{"compound": "H substituting for O in a stack of a-HfO2 and a-SiO2 between TiN(001) electrodes, with 1.7 extra O per nm²", "system": "interface 2 (with the amorphous SiO2), 2.1 Å from the electrode's outermost plane, site with 1 Si + 1 Ti neighbours, 8.6×10¹³ per cm²", "method": "r2SCAN", "remark": "one site in one model; only its sign was checked against measurements", "shift of the electron barrier (positive if the effective work function rises) [eV]": -0.15}
{"compound": "La at the position of one Al atom in amorphous Al2O3 between Ru(0001) electrodes", "system": "in the a-Al2O3 dielectric, 4.1 Å from the terminating plane of the electrode at interface 1, first shell of 5 O, density per area 10.5×10¹³ cm⁻²", "method": "HSE06", "remark": "one site in one model; the defect moves or rebonds away from this site; run without spin; only its sign was checked against measurements", "shift of the electron barrier (positive if the effective work function rises) [eV]": 0.28}
{"compound": "N on O's site in a stack of monoclinic HfO2(010) between TiN(001) electrodes with 3.7 more O per nm²", "system": "4.3 Å from the electrode's outer plane at interface 1, in the monoclinic HfO2, at a site bonded to 3 Hf, 9.4×10¹³ per cm²", "method": "HSE06", "remark": "one site in one model; only its sign was checked against measurements", "shift of the electron barrier (positive if the effective work function rises) [eV]": 0.16}